Computed values

When HfN (Fm-3m) is measured, the Poisson's ratio is 0.25 (cubic) and the Debye temperature is 291 K (NaCl type, 298 K, diffraction, X-ray Debye-Waller factors).
Task: estimate the WC result for rock-salt hafnium nitride.
Answer: Poisson's ratio (Hill average) 0.255, longitudinal speed of sound in a polycrystal 6.048 km/s, transverse speed of sound in a polycrystal 3.466 km/s and elastic Debye temperature 508.1 K